Computed values

| Crystal | Space group | Functional | Remark | E_f [eV per atom] |
|---|---|---|---|---|
| CrCaO₂ | P4/mmm, tetragonal | DFT (PBE) | - | -2.25 |
| Li₅SbO₅ | C2/m, monoclinic | DFT (PBEsol) | - | -1.92 |
| NbW2Si6 | C2/m | DFT-LDA | doubtful: it includes the strain energy of another functional's geometry | -0.46 |
| ordered Sn₀.₅Ge₀.₅ | P6₃/mmc, hexagonal | DFT (PBEsol) | doubtful: it includes the strain energy of another functional's geometry | 0.16 |
| NaK₅Se₃ | P6̄2m, hexagonal | DFT (r2SCAN) | - | -1.12 |
| InAgTi₂ | P4mm, tetragonal | PET-OMat-S (machine-learned potential) | - | -0.06 |
| HfSiC₂ | P3m1, trigonal | DFT (r2SCAN) | doubtful | -0.24 |
| RuTl₃F₆ | Fm3̄m, cubic | DFT (PBEsol) | doubtful: it includes the strain energy of another functional's geometry | -1.62 |